DFT results

Compound & Symmetry & System & Method & Result & observed \\
\hline
Bi5SbSeTe8 & - & atomically thin sheet, under an in-plane biaxial strain of +1% & HSE06@PBE & calculated VBM–CBM gap 1.1 eV & - \\
cubic Sc3AlB & Pm-3m & at p = 6 GPa & PBEsol & volume 18 Å^3/atom & - \\
hexagonal PbSiN2 & P-6m2 & - & rev-vdW-DF2 & near-Fermi-level density of states (DOS, window half-width ≈ 0.2 eV) 0.603 states/eV per atom; Fermi-surface average of vF 4.383 10⁵ m/s & - \\
rhombohedral BaTiO3 & - & at p = 5 GPa & r2SCAN & calculated VBM–CBM gap 2.8 eV & BaTiO3 (tetragonal, P4mm) at ambient pressure: band gap 3.3 eV \\